Simulation summary

With r²SCAN, we obtain for the (11-20) Cd1 In1 S1 Sb1 surface (space group R3m, no. 160) (thickness t = 8.8 Å) a mean distance to the nearest neighbour of 2.589 Å, a distance between the film's outermost nuclei of 7.795 Å and a shortest distance between two atoms of 2.478 Å.
Calculations on Ca2ScMoO6 (space group C2/m) with MACE-MPA-0 (machine-learned potential) yield a shear modulus (Hill average) of 70.29 GPa, a Young's modulus (Hill average) of 182.1 GPa and a Poisson's ratio (Hill average) of 0.295.
With HSE06, we obtain for H substituting for O in cubic BaZrO3 (space group Pm-3m) (1 in 24) a computed widest gap near the Fermi level of 4.679 eV and a computed gap between filled and empty levels of 0.000 eV. As measured, undoped BaZrO3 (cubic perovskite, Pm-3m) has a band gap of 5.33 eV.
Calculations on the point defect P_O in Ag1 B1 O2 (space group I-42d, no. 122) (1/16 substitution) with DSH (remark: doubtful: the moment doesn't fit the electron count, so bands are partly filled on this k-mesh) yield a computed widest gap near the Fermi level of 1.607 eV, a computed gap between filled and empty levels of 0.000 eV, a net spin moment of the cell of 0.500 μB and a largest spin moment on one atom of 0.116 μB.
Calculations on Al4 Co2 Sc3 (space group P-6, no. 174) with r²SCAN yield a density of states within about 0.4 eV of the Fermi level of 0.462 states/eV per atom, a spin polarisation near the Fermi level of -5.22 % and a largest spin moment on one atom of 0.749 μB.
Calculations on Mo3N2 (space group R-3c) with HSE06 yield a computed band gap of 0.0 eV.
With HSE06, we obtain for a neutral Ni vacancy (site 1 of 2) in CoPdNi2 (space group I-4m2) (32-atom cell) (remark: doubtful: the cells may be in different spin or electronic states, so their differences needn't come from the stated change) a density of states within about 0.4 eV of the Fermi level of 0.309 states/eV per atom, a spin polarisation near the Fermi level of -41.43 %, a net spin moment of the cell of 32.7 μB and a largest spin moment on one atom of 2.321 μB.
Calculations on the (0001) surface of CoTiO3 (space group R-3) (9.2 Å film) with PBEsol yield a magnetic moment of 0.6 μB per atom.
Calculations on the (110) Ag1 Sc1 Zn2 surface (space group Fm-3m, no. 225) (thickness t = 13.5 Å) with PBEsol yield a density of states within about 0.2 eV of the Fermi level of 0.413 states/eV per atom.
With HSE06, we obtain for the point defect Bi_Te in Cu1 Ga1 Te4 Zn2 (space group I-42m, no. 121) (1/16 substitution) a substitution energy of 1.9 eV.
Calculations on the neutral point defect v_Ge (site 5 of 8) in ordered GeS0.125Se0.375Te0.5 (space group Pm, no. 6) (supercell size: 32 atoms) with r²SCAN+rVV10 yield a mean outward shift of the defect site's first shell of neighbours of 0.235 Å and a largest shift of a host atom of 0.406 Å.
With HSE06, we obtain for a sheet of CoTe (space group P4/nmm) (2 layers) a computed band gap of 0.0 eV.